Crystal, Symmetry, Method, net magnetic moment μ [μB per atom]
Na3VO3S, R3c, r2SCAN, 0.00
CsRh2P2, I4/mmm, r2SCAN, 0.00
Na2Pt, P6/mmm, PBE, 0.00
NaBaSrPt, P3m1, r2SCAN, 0.00